First-principles data

At the r²SCAN+rVV10 level, RbCl5 (space group I4/mmm) shows a theoretical density of 2.23 g/cm³, an energy relative to competing phases of 102 meV atom⁻¹ and an E_coh of 2.07 eV/atom. According to DFT-PBEsol, cubic Pd2CuZn (space group Fm-3m, cubic) has a theoretical density of 10.68 g/cm³ and a density of states at the Fermi level of 0.17 per eV per atom. According to r²SCAN+rVV10, rhombohedral RaSrThSnO6 (space group R3, rhombohedral) has a theoretical density of 7.94 g/cm³ and an E_coh of 6.13 eV/atom. According to DFT-r2SCAN, Heusler CuAuZn2 (space group Fm-3m, cubic) has a theoretical density of 11.49 g/cm³, an energy relative to competing phases of 15 meV atom⁻¹, an E_coh of 2.72 eV/atom and a density of states at the Fermi level of 0.23 per eV per atom. At the DFT-PBEsol level, monoclinic SrCa2PN (space group Cc, monoclinic) shows a theoretical density of 3.22 g/cm³. At the r²SCAN+D4 level, hexagonal LuHS (space group P-6m2, hexagonal) shows a theoretical density of 8.32 g/cm³ and an energy relative to competing phases of -113 meV atom⁻¹. According to r²SCAN+D4, monoclinic MoO3·H2O (space group C2, monoclinic) has a theoretical density of 3.64 g/cm³ and an energy relative to competing phases of 16 meV atom⁻¹. When H2MoO4 (phase not stated) is measured, the density is 3.11 g/cm³. At the DFT-r2SCAN level, tetragonal ReGa3 (space group P4_2/mnm, tetragonal) shows a theoretical density of 8.92 g/cm³, an E_coh of 4.11 eV/atom and a density of states at the Fermi level of 0.526 per eV per atom. According to rev-vdW-DF2, rhombohedral Na3HO (space group R-3, rhombohedral) has a theoretical density of 1.73 g/cm³. At the DFT-PBEsol level, cubic La3TlN (space group Pm-3m, cubic) shows a theoretical density of 8.13 g/cm³ and a density of states at the Fermi level of 0.51 per eV per atom. At the r²SCAN+rVV10 level, tetragonal BaSr2Cd3Sb4 (space group I-42d, tetragonal) shows a theoretical density of 6.24 g/cm³ and an E_coh of 2.87 eV/atom. According to DFT-r2SCAN, tetragonal Lu2PS (space group I4_1/amd, tetragonal) has a theoretical density of 8.50 g/cm³, an energy relative to competing phases of -10 meV atom⁻¹, an E_coh of 5.77 eV/atom and a density of states at the Fermi level of 0.28 per eV per atom. According to DFT-r2SCAN, monoclinic K2Na3Au5H15 (space group C2/m, monoclinic) has a theoretical density of 6.04 g/cm³, an energy relative to competing phases of 37 meV atom⁻¹ and an E_coh of 2.45 eV/atom. According to DFT-r2SCAN, rhombohedral K2TaSbO6 (space group R3, rhombohedral) has a theoretical density of 5.14 g/cm³, an energy relative to competing phases of 58 meV atom⁻¹ and an E_coh of 5.22 eV/atom. At the DFT-r2SCAN level, rhombohedral rubidium tantalate (RbTaO3) (space group R3m, rhombohedral) shows a theoretical density of 7.87 g/cm³, an energy relative to competing phases of 21 meV atom⁻¹ and an E_coh of 6.28 eV/atom. At the DFT-PBEsol level, trigonal Zr8Nb2Sb7 (space group P-31m, trigonal) shows a theoretical density of 8.18 g/cm³ and a density of states at the Fermi level of 0.69 per eV per atom. According to r²SCAN+rVV10, trigonal BiSnTe (space group P3m1, trigonal) has a theoretical density of 7.54 g/cm³, an energy relative to competing phases of 16 meV atom⁻¹ and an E_coh of 3.01 eV/atom. At the r²SCAN+rVV10 level, triclinic RbW4S8 (space group P-1, triclinic) shows a theoretical density of 5.89 g/cm³, an energy relative to competing phases of 45 meV atom⁻¹, an E_coh of 5.44 eV/atom and a density of states at the Fermi level of 0.11 per eV per atom. According to DFT-r2SCAN, hexagonal HfZr2S (space group P-6m2, hexagonal) has a theoretical density of 7.80 g/cm³, an energy relative to competing phases of 51 meV atom⁻¹, an E_coh of 6.06 eV/atom and a density of states at the Fermi level of 0.43 per eV per atom. According to DFT-r2SCAN, tetragonal La3Ni2B2N3 (space group I4/mmm, tetragonal) has a theoretical density of 7.06 g/cm³, an energy relative to competing phases of 14 meV atom⁻¹, an E_coh of 5.93 eV/atom and a density of states at the Fermi level of 0.35 per eV per atom. Experimentally, it has a density of 6.942 g/cm³ (tetragonal, calculated from X-ray cell). According to DFT-PBE, LiInO2 (space group I41/amd) has a theoretical density of 5.61 g/cm³, an energy relative to competing phases of -28 meV atom⁻¹ and an E_coh of 4.24 eV/atom. According to DFT-r2SCAN, monoclinic MoSiP (space group C2/m, monoclinic) has a theoretical density of 5.71 g/cm³, an E_coh of 4.93 eV/atom and a density of states at the Fermi level of 0.119 per eV per atom. According to rev-vdW-DF2, orthorhombic LiTlO (space group Pmmn, orthorhombic) has a theoretical density of 7.45 g/cm³ and an energy relative to competing phases of 10 meV atom⁻¹. According to DFT-r2SCAN, monoclinic TlNbSeBr4 (space group C2, monoclinic) has a theoretical density of 5.05 g/cm³, an energy relative to competing phases of 28 meV atom⁻¹ and an E_coh of 3.32 eV/atom.